First-principles data

formula	symmetry	theory	result
Rb2NiAuBr6	I4/mmm	r²SCAN+U+rVV10	V_zz at the Rb nucleus 0.53 ×10²¹ V/m²; Rb quadrupolar asymmetry parameter η_Q 0.00; modulus of the rubidium nuclear quadrupole coupling e²Qq/h 1.70 MHz; highest zero-field quadrupole resonance frequency of the Rb nuclei 0.852 MHz; V_zz at the Ni nucleus -9.32 ×10²¹ V/m²; Ni quadrupolar asymmetry parameter η_Q 0.00
U3Fe2Ge7	Cmmm	DFT-r2SCAN	V_zz at the Fe nucleus 1.04 ×10²¹ V/m²; Fe quadrupolar asymmetry parameter η_Q 0.86
La2MgPd4P3	P-4m2	DFT-r2SCAN	V_zz at the La nucleus 6.64 ×10²¹ V/m²; La quadrupolar asymmetry parameter η_Q 0.81; modulus of the lanthanum nuclear quadrupole coupling e²Qq/h 33.1 MHz; highest zero-field quadrupole resonance frequency of the La nuclei 6.58 MHz; V_zz at the Mg nucleus -0.14 ×10²¹ V/m²; Mg quadrupolar asymmetry parameter η_Q 0.00
VRhPdAu	P4mm	DFT-r2SCAN	V_zz at the V nucleus 1.19 ×10²¹ V/m²; V quadrupolar asymmetry parameter η_Q 0.00; modulus of the vanadium nuclear quadrupole coupling e²Qq/h 1.49 MHz; highest zero-field quadrupole resonance frequency of the V nuclei 0.320 MHz; V_zz at the Rh nucleus 4.18 ×10²¹ V/m²; Rh quadrupolar asymmetry parameter η_Q 0.00
SrPd2Zn3	P6/mmm	DFT-r2SCAN	V_zz at the Sr nucleus 11.6 ×10²¹ V/m²; Sr quadrupolar asymmetry parameter η_Q 0.00; modulus of the strontium nuclear quadrupole coupling e²Qq/h 85.8 MHz; highest zero-field quadrupole resonance frequency of the Sr nuclei 14.3 MHz; V_zz at the Pd nucleus 1.19 ×10²¹ V/m²; Pd quadrupolar asymmetry parameter η_Q 0.00
SrCaCuGa	Amm2	DFT-r2SCAN	V_zz at the Ga nucleus -2.65 ×10²¹ V/m²; Ga quadrupolar asymmetry parameter η_Q 0.74; modulus of the gallium nuclear quadrupole coupling e²Qq/h 11.0 MHz; highest zero-field quadrupole resonance frequency of the Ga nuclei 5.96 MHz
Hf6NbIn5	Cmmm	DFT-r2SCAN	V_zz at the Nb nucleus -4.87 ×10²¹ V/m²; Nb quadrupolar asymmetry parameter η_Q 0.69; modulus of the niobium nuclear quadrupole coupling e²Qq/h 37.7 MHz; highest zero-field quadrupole resonance frequency of the Nb nuclei 6.04 MHz
ordered FrI0.75Cl0.25	Cmmm	r²SCAN+rVV10	V_zz at the Cl nucleus 0.32 ×10²¹ V/m²; Cl quadrupolar asymmetry parameter η_Q 0.59; modulus of the chlorine nuclear quadrupole coupling e²Qq/h 0.638 MHz; highest zero-field quadrupole resonance frequency of the Cl nuclei 0.337 MHz